First-principles data

1. HfSi$_2$ (hafnium disilicide) in Cmcm, C49 structure, axes c < a < b, in tension along [100], other stresses relaxed: RPBE (remark: not checked against measurements; in r2SCAN an instability sets in before the peak) engineering strain at the peak of the tensile stress–strain curve 21 %
2. clean aluminum (111) surface, ordered monolayer of the sulfonic acid C6H6O3S (R-SO3H → RSO3* + ½ H2, R = phenyl), 4.84 molecules per nm², 2 per cell: rev-vdW-DF2 (remark: this kind of calculation missed its lab check; such tilts were far too large) mean chain tilt from the substrate normal 14 degrees
3. bixbyite In2O3 in Ia-3, Be on In's site, charge 0, spin 1/2, on the In site with 6 O at a mean 2.19 Å, about C1 symmetry, nucleus: In with 6 O at 2.13 to 2.28 Å, 4.75 Å from the atom with the most spin: HSE (remark: a lower, rearranged state exists; the isotropic part lacks core polarization) principal ¹¹⁵In hyperfine coupling constant of smallest magnitude -35.9 MHz, principal ¹¹⁵In hyperfine coupling constant of intermediate magnitude -40.9 MHz, A(¹¹⁵In) principal value (largest in magnitude) -41.2 MHz
4. ferroelectric orthorhombic hafnia, Ti-on-Hf substitution paired with the O self-interstitial, charge +1, spin 1/2, about C1 symmetry, nucleus: O with 1 O at 1.31 Å, 1 Ti at 2.05 Å and 1 Hf at 2.25 Å, part of the defect, 1.31 Å from the atom with the most spin: DD-PBE0 on HSE06 geometries (remark: this charge is never the stable one; the electron may be partly the host's own) ¹⁷O isotropic hyperfine coupling constant -31.2 MHz, anisotropic part b of the ¹⁷O hyperfine interaction (A∥ = a$_{iso}$ + 2b) -68.3 MHz, ¹⁷O quadrupole coupling constant -13.5 MHz, site spin magnetisation (Voronoi-cell integration) 0.379 electrons
5. VN in P-6m2, Mo migration by the vacancy mechanism, on V's site, paired with a vacancy of V: r²SCAN (remark: not checked against measurements) E$_b$(solute–vacancy), with E$_b$ > 0 for attraction 0.46 eV
6. amorphous In-Zn oxide (In:Zn = 1:3), O atom (bonded to 1 In and 3 Zn at 1.98 to 2.33 Å), defect-free, quenched sample 5: LAK on r²SCAN geometries (remark: such values missed their lab check; a learned potential made the glass) ¹⁷O C_Q 2.57 MHz
7. Ti (titanium) in P6$_3$/mmc, free-standing wire, 0.79 nm across and running along [0001],, 13 atoms per repeat: r²SCAN (remark: not checked against measurements; partly reconstructed from the ideal cut; magnetic here, unlike the bulk, perhaps spuriously) energy per atom relative to the bulk crystal at 0 K 1.191 eV per atom, (E − E$_{bulk}$)/A at 0 K (A the nominal surface area) 2.17 J/m2
8. 3C-SiC:Se (F-43m, [Se] = 1.5×10²¹ cm⁻³, 3.12% of C sites), periodic array of neutral dopants, at the undoped r2SCAN lattice, no spin-orbit coupling: TASK on r²SCAN geometries (remark: the same calculation in HSE06 missed its lab check; the Fermi level is uncertain) E$_F$ − E$_V$ 2.594 eV
9. Hf (hafnium) in P6$_3$/mmc, in shear on (10-10) along [-12-10], other stresses relaxed: r²SCAN elastic strain energy per atom at a shear strain of 1.4% 0.8 meV per atom, elastic strain energy per atom at a shear strain of 3.5% 5.2 meV per atom, elastic strain energy per atom at a shear strain of 7% 20.0 meV per atom, elastic strain energy per atom at a shear strain of 8.8% 30.5 meV per atom, elastic strain energy per atom at a shear strain of 10.5% 42.4 meV per atom, elastic strain energy per atom at a shear strain of 11.2% 47.0 meV per atom
10. excess W atom in non-crystalline Al$_3$O$_3$N, charge +3, Fermi level at mid-gap, mean over cells' lowest sites: PBEsol on r²SCAN geometries (remark: not checked against measurements; a learned potential made the glass) solution energy relative to bulk W 3.84 eV, solution energy relative to a free W atom -5.31 eV
11. aqueous cleavage of the Zn-O bond of Zn(OH)(H2O)2-OZn(OH)(H2O)2 (a cluster model of an oxide of In, Ga, Zn or Sn, such as IGZO or ITO) by HF with H3O⁺, 3 further explicit waters, etchant at 1 mol/L, its parts already together, a path on which the metal first binds the new group: ωB97M-V/SMD//B3LYP-D4 (remark: this method missed its lab check; the metal has fewer neighbors than in many solids, so may react far more easily than its film; the metal may hold too few waters; ωB97M-V's barriers on metals are below measured ones; forms with a further bridge, which can be much lower, were left out) Gibbs energy of activation at 25 °C taken as the largest increase from the reactants or any preceding minimum 33.8 kJ/mol, per-bond log10 TST rate (rate in s⁻¹) for 1 M preassociated etchant at T = 25 °C 6.9
12. an extra Ag atom in porous organosilicate glass (SiCOH) with two methyl groups to three Si, charge 0, mean over cells: DD-PBE0 on r²SCAN geometries (remark: not checked against measurements; the glass is a bond-switching model) overall barrier to travel 10 Å from the most stable position 0.04 eV
13. gaseous SeCl(SMe), name: chloro(methanethiolato)selenium: binary-encounter-Bethe (BEB) theory on G0W0 levels//ωB97X-D3(BJ) (remark: this method missed its lab check) maximum total electron ionization cross section σ$_{max}$ 15.0 Å²
14. F⁻-induced Si–Sn bond scission in the SiGeSn model cluster SiH$_2$(OH)-SnH$_3$ in water, 3 further explicit waters, etchant at 1 mol/L, associative path: LC-ωPBE-D3(BJ)/SMD//B3LYP-D4 (remark: this method missed its lab check) ΔG$_{RC}$ relative to isolated reactants (T = 25 °C) 24.9 kJ/mol, ΔG for forming the first intermediate, an adduct, from the separate reactants at 25 °C 36.4 kJ/mol, G(INT2) − G(separated reactants) at 25 °C (bond broken, new group on the center) 16.5 kJ/mol, ΔG‡ for H transfer via TS3 measured from the separated reactants at 25 °C 35.0 kJ/mol, ΔG(separated reactants → product complex) at 25 °C -37.3 kJ/mol
15. first-formed intermediate of the etch step in which aqueous H$_2$PO$_4$⁻ breaks the Si-N linkage of the silicon nitride model compound Si(OH)$_2$F-NHSiH$_3$, 3 further explicit waters, etchant at 1 mol/L, associative path; at this point: adduct: B3LYP-D4/C-PCM length of the Si–N bond to the leaving group 1.728 angstrom
16. ordered Ga$_{0.5}$Al$_{0.5}$Sb in P$\bar{4}$m2, interstitial Mn atom, an ordered alloy, with the pure elements as reservoirs: rev-vdW-DF2 with HSE06 band edges (remark: a lower state may be missing; not checked against measurements) ΔH$_f$ (E$_F$ = E$_{VBM}$ + E$_g$/2) 1.88 eV, preferred defect charge q with the electron chemical potential at mid-gap 1 e
17. a shorted capacitor of wurtzite AlN (0001) between Pt(111) electrodes, 8 cation planes thick, fcc Pt strained to fit the film, abrupt single-domain model, with 2/3 N added for each outermost cation at its top interface, polarized away from the top interface: RPBE on r²SCAN+rVV10 geometries (remark: not checked against measurements; an electrode reconstructed) out-of-plane electric field in the film (negative when opposite to the polarization) -1.8 MV/cm
18. alpha-quartz silica, C-on-O substitution paired with an interstitial Na atom, charge 0, spin 1/2, about C1 symmetry, nucleus: Si with 3 O at 1.60 to 1.65 Å and 1 C at 1.85 Å, part of the defect, 1.85 Å from the atom with the most spin: HSE site spin magnetisation (Voronoi-cell integration) 0.015 electrons, N$_s$↑ − N$_s$↓ in the atom's PAW sphere -0.005 electrons, p-orbital spin population in the atom's PAW sphere -0.005 electrons, d-orbital spin population in the atom's PAW sphere 0.007 electrons
19. amorphous In-Zn mixed oxide with a molar In-to-Zn ratio of 5:1, O atom (bonded to 3 In and 1 Zn; 3.41 Å from the defect) at interstitial H (charge -1; as a hydroxyl; nearest metals Zn at 2.2 Å, In at 2.3 Å, In at 2.6 Å, In at 2.8 Å and In at 3.4 Å): r²SCAN (remark: such values missed their lab check; a learned potential made the glass; it may ionize in a larger cell; metals trap two of the electrons, and in HSE06 such forms are almost never as stable as charge +1) ¹⁷O C_Q 2.32 MHz, η (EFG) 0.64
20. shorted thin-film capacitor of wurtzite-structured Al$_{0.67}$Sc$_{0.33}$N(0001) with Ti-terminated TiN(111) as top and bottom electrodes, 8 cation planes thick, ordered alloy with zigzag chains of the rarer cation, rock-salt TiN strained to fit the film, abrupt single-domain model, with Mo in place of the metal of the electrode's first plane at its top interface, polarized toward the top interface: PBEsol on r²SCAN+rVV10 geometries (remark: not checked against measurements; the electrode is strained by up to 5.6%) out-of-plane electric field in the film (negative when opposite to the polarization) 5.1 MV/cm
21. amorphous In-Ga oxide (In:Ga = 1:1), Ga atom (bonded to 5 O at 1.87 to 2.11 Å), defect-free, quenched sample 7: r²SCAN with semicore states (remark: such values missed their lab check; a learned potential made the glass) quadrupole interaction constant C_Q of the ⁷¹Ga nucleus -30.0 MHz
22. the aqueous cleavage of the Ge-Si bond of GeH(SiH3)2-SiH3 (a cluster model of SiGe) by acid hydrolysis with H3O⁺, 3 further explicit waters, etchant at 1 mol/L, direct path with no adduct: ωB97M-V/SMD//B3LYP-D4 (remark: this method missed its lab check; ωB97M-V's barriers for Ge and SiGe are far above those from measured etch rates) gas-phase electronic component of the free-energy barrier at 25 °C 118.0 kJ/mol, implicit-solvent correction to the activation free energy at 25 °C 37.8 kJ/mol, vibrational zero-point term in the activation Gibbs energy at T = 25 °C -2.7 kJ/mol, thermal enthalpy contribution to ΔG‡ at 25 °C -1.0 kJ/mol, entropic barrier −TΔS‡ at 25 °C 56.4 kJ/mol
23. ZnInGaO$_4$ (indium gallium zinc oxide) in R3m, interstitial Li atom, ordered model, charge +1, no free-carrier scattering, 1e20 defects/cm³: PBEsol (partly with r²SCAN force constants) + T-matrix and Boltzmann transport (remark: the same calculation in r2SCAN missed its lab check on dopants that give free carriers; the defect's scattering is probably a little low; the real, disordered material conducts heat much less well) mean phonon-defect scattering rate τ⁻¹ at a frequency of 0.5 THz 0.016 ns⁻¹, mean phonon-defect scattering rate τ⁻¹ at a frequency of 1 THz 0.26 ns⁻¹, mean phonon-defect scattering rate τ⁻¹ at a frequency of 1.5 THz 1.7 ns⁻¹
24. beta-gallium(III) oxide in C2/m, Zr-on-Ga substitution paired with a Ga vacancy defect, charge -2, on the Ga site with 4 O at 1.84 to 1.87 Å, atom: O with 3 Ga at 1.89 to 1.94 Å, 2.0 Å from the defect: PBEsol ΔSCF on r²SCAN geometries (remark: such values missed their lab check) O 1s binding energy shift with respect to the corresponding site in the pristine bulk -1.81 eV, ΔE$_B$(O 1s) relative to the perfect-crystal O site average -1.70 eV